Simulation summary

bare W(110) versus amorphous Si3N4 with 4.3 NH2 and 4.3 NH per nm², initial uptake of tris(dimethylamino)silane after the inhibitor (dimethylamino)trimethylsilane (100 Pa; a layer with a one-molecule gap in each cell wherever it stays), precursor at 10 Pa | transition-state theory on r2SCAN+rVV10 (no better than guessing on published processes) (remark: this method missed its lab check on sticking probabilities; first steps on ideal surfaces, not a film's selectivity; one patch of a glass that a learned potential made; the reference surface relaxed to a lower form; the slab has a lower form; this approach missed its lab check on selectivity; uptake on W(110) is rough) | log10 of the uptake rate on W(110) over that on Si3N4 (150 °C): 12.7 | log10 of the uptake rate on W(110) over that on Si3N4 (250 °C): 11.6 | log10 of the uptake rate on W(110) over that on Si3N4 (350 °C): 10.8